Simulation summary

* HfTi3C4 in P-43m: PET-OMAD-S (machine-learned potential) longitudinal speed of sound in a polycrystal 6.276 km/s, transverse speed of sound in a polycrystal 2.886 km/s, elastic Debye temperature 406.3 K
* Ba₃Bi₂O₆ in I4/mmm: MACE-MPA-0 (machine-learned potential) bulk modulus 67 GPa
* Ga2SbCl in R-3m: PBE (remark: doubtful: it includes the strain energy of another functional's geometry) formation energy -0.18 eV per atom
* CdZnO2 in P3m1, at 20 GPa: LDA volume 11.9 Å³ per atom
* WMoN2 in Pmm2, +1% uniaxial strain along [100]: PBEsol calculated band gap 0.00 eV
* In₇AlP₇As in Pm: r2SCAN volume 25.3 Å³ per atom
* RuRh in P2/m: AM05 volume 13.4 Å³ per atom
* CdHgSSe in R3m, (0001)-plane biaxial strain: -2%: SCAN volume 26.5 Å³ per atom
* Tl₂SnCl₆ in Fm3̄m, at a pressure of 1 GPa: PBEsol lattice constant a 9.725 Å, density 5.345 g/cm³, mean distance to the nearest neighbour 2.656 Å, mean distance from the Tl site to its 12 nearest neighbours 3.438 Å [lab value: Tl2SnCl6 (K2PtCl6 type (J1_1), Fm-3m) at ambient pressure: a = 9.99 Å]
* NaCuO in F-43m: SevenNet-0 (machine-learned potential) (remark: without LO-TO splitting) highest zone-center phonon frequency 296 cm⁻¹
* Cu2MnHfS4 in I-42m: PBE (remark: not the ground state) net magnetic moment 0.62 μB per atom
* PbAl₂TiO₆ in P4/mmm: LDA (remark: doubtful) hole mass (harmonic mean over directions) 0.391 m_e
* Li₄PbN₂ in I4₁/amd: r2SCAN calculated smallest direct gap 0.516 eV
* Ba₂BiVO₆ in P4/mmm: PBE density of states within about 0.2 eV of the Fermi level 0.188 states/eV per atom
* Sc₂SeTe₂ in P6̄m2, (0001)-plane biaxial strain: +1%: PBE volume 31.4 Å³ per atom
* ZnAl2 in P-3m1: PET-OMat-S (machine-learned potential) formation energy 0.01 eV per atom